compound & theory & max. atomic moment [μ_B] & net magnetization [T] & unsigned degree of spin polarisation at E$_{F}$ [%] & min(E$_{non}$-FM) − E$_{FM}$ [meV per magnetic atom] & expt. \\
\hline
NaCl-type manganese mononitride & PBE & 2.83 & 0.00 & 0.0 & -80 & MnN (θ, tetragonally distorted rocksalt, I4/mmm): ordered moment = 3.3 μB (for Mn, 298 K, neutron powder diffraction) \\